Computed values

formula; symmetry; method; remark; ΔH_mix relative to CuGaBr₄ (C2/m) and CuGaI₄ (C2/m) [meV/atom]
GaCuI₃Br; Cm; PBE+D3(BJ); doubtful: the cell and its end members may not have kept one structure; 3.212